Calculations on MoOCl$_{4}$ on Mo(321) with 7.2 preadsorbed CO per nm² (1.11 nm² cell) with rev-vdW-DF2 (remark: the layer rearranges into a higher form than its reference, and a lower one may exist; it may split as it lands) yield a shortest bond from adsorbate Mo to surface Mo of 2.64 Å, a shortest bond from adsorbate Cl to surface Mo of 2.43 Å, a shortest bond from adsorbate O to surface Mo of 2.04 Å, a longest Mo-Cl bond length within the adsorbate of 2.66 Å and a Mo-O bond length within the adsorbate of 2.00 Å.